r2SCAN run on Rh3Ni in I4/mmm finished: cell length a = 3.738 Å, lattice constant c = 7.484 Å
HSEsol run on IrPdSi2 in Pmc21 finished: electronic density of states near the Fermi level (within about 0.2 eV) = 0.151 states/eV per atom
r2SCAN+SOC run on Zn3S2Se in Cmc21, (110) surface plane, 11.3 Å film finished: computed min. direct gap = 2.807 eV
BEEF-vdW run on Ti2Co in I4/mmm finished: electronic density of states near the Fermi level (within about 0.2 eV) = 0.849 states/eV per atom, mean Fermi speed = 2.918 10⁵ m/s, spin polarisation in the vicinity of the Fermi level = 6.67 %, largest atomic spin magnetic moment = 0.456 μB